At the LAK level, Lu4Sn3PbO14 in R-3m (remark: doubtful: it includes the strain energy of another functional's geometry) shows a ΔH_f of -2.8 eV atom⁻¹. At the GGA-PBEsol level, CaRh2Sn7 in I4/mmm shows a ΔH_f of -0.4 eV atom⁻¹. At the MACE-MPA-0 (machine-learned potential) level, YZrGe in P4/nmm shows a ΔH_f of -0.7 eV atom⁻¹. According to LDA, Sr2CuPBi in P21/m has a ΔH_f of -0.7 eV atom⁻¹. At the GGA-PBEsol level, InAlNSb in Pmc21 shows a ΔH_f of -0.2 eV atom⁻¹. At the optPBE-vdW level, La2Ir3CuZn4 in P-4m2 shows a ΔH_f of -0.5 eV atom⁻¹. At the GGA-PBEsol level, SnCd5S3Te3 in Cm shows a ΔH_f of -0.4 eV atom⁻¹. According to GGA-PBEsol, Cd2Hg2S3Se in Pm has a ΔH_f of -0.4 eV atom⁻¹. According to vdW-DF2, Zn4SSeTe2 in C2/m has a ΔH_f of -0.4 eV atom⁻¹. At the PET-OMat-S (machine-learned potential) level, V2MoSe4Te2 in P3m1 (remark: doubtful: it includes the strain energy of another functional's geometry) shows a ΔH_f of -0.5 eV atom⁻¹. According to HSE06, Pt3Au2Ga2 in R-3m has a ΔH_f of -0.4 eV atom⁻¹. According to MACE-MPA-0 (machine-learned potential), Ba2YZrO6 in C2/m has a ΔH_f of -3.1 eV atom⁻¹. Experimentally, BiI (C2/m) has a formation enthalpy of -13.33 kcal/mol (298 K). At the PET-OMat-S (machine-learned potential) level, BiI in F-43m (remark: doubtful: it includes the strain energy of another functional's geometry) shows a ΔH_f of 0.5 eV atom⁻¹. According to LDA, Sr2AuPd3Ga4 in P-4m2 (remark: doubtful: it includes the strain energy of another functional's geometry) has a ΔH_f of -0.7 eV atom⁻¹. According to MACE-MPA-0 (machine-learned potential), Ni4Ru3Al in Pmmm has a ΔH_f of -0.1 eV atom⁻¹. According to PET-OMat-S (machine-learned potential), IrNiCu2 in C2/m has a ΔH_f of 0.1 eV atom⁻¹.